bare Mo(110), surface Mo atom (bonded to H and 10 Mo; level with the adsorbate-free surface's top heavy atom; one of 4 alike) beside reacted SiH3(NMe2) (split into C2H6NSi (on Mo) and 3 × H (on Mo)), coverage 0.89 per nm²; r2SCAN+rVV10 (remark: other products may be lower); Mo-H bond distance: 1.98 Å; min. Mo-Mo bond distance: 2.66 Å; length of the longest molybdenum–molybdenum bond: 3.16 Å